Within ωB97X-D3(BJ), the product complex of the gas-phase ligand exchange GeCl3CH2CH3 + Zn(C2H5)2 → GeCl2(CH2CH3)2 + Zn(C2H5)Cl (singlet) is found to have a Zn-Cl bond distance (bond that forms during the reaction) of 2.15 angstrom and a Mayer bond order of the Zn–Cl bond formed in the reaction of 0.94.